Computed values

We ran r2SCAN+rVV10 on a C atom (in a molecule with no bond to the surface; bonded to 3 H and N; one of 8 alike) of intact adsorbed Mo(NMe2)4 on α-cristobalite SiO2(101) with 4.9 Q³ silanols/nm² (coverage 0.61 per nm²) and found that its minimum C–H bond length is 1.09 Å, its maximum C–H bond length is 1.10 Å, its carbon–nitrogen bond length is 1.45 Å and its height above the topmost non-hydrogen atom of the adsorbate-free surface is 3.4 Å.